Simulation summary

Zr₃HfSe₈ in No. 215 (external pressure of 1 GPa) was studied in HSE06@PBE, where its calculated minimum direct band gap equals 1.515 eV.

Within PBEsol, SnSiC2 in P63mc (remark: without LO-TO splitting) is found to have a maximum zone-center phonon frequency (no LO-TO splitting) of 885 1/cm.

Within PBE0, AlTlSb₂ in No. 115 (shear strain of +4.5% between the [100] and [001] directions) (remark: doubtful: the k-mesh, or the interpolation on it, may be too coarse) is found to have a calculated minimum direct band gap of 0.905 eV.

Within PBE, WIrO4 in Pmmm (+1% uniaxial strain along [100], other dimensions held) is found to have a density of states N(E) averaged over approximately E_F ± 0.4 eV of 0.486 states/eV per atom.

Within optB88-vdW, Ti₂Co in No. 225 (remark: without LO-TO splitting) is found to have a maximum zone-center phonon frequency (no LO-TO splitting) of 267 1/cm.

Within MACE-MPA-0 (machine-learned potential), BAlNAs in No. 26 is found to have a Hill shear modulus of 37.02 GPa, a modulus of elasticity (Hill average) of 98.19 GPa, a VRH Poisson's ratio of 0.326, a longitudinal sound velocity v_l (polycrystalline) of 5.982 km/s, a v_t (polycrystal) of 3.038 km/s and a θ_D from elastic constants of 429.8 K.

VAsH in No. 156 was studied in PW91, where its calculated band gap equals 0.00 eV.

Within PBE, CSi3O8 in C2/m is found to have a calculated band gap of 3.19 eV.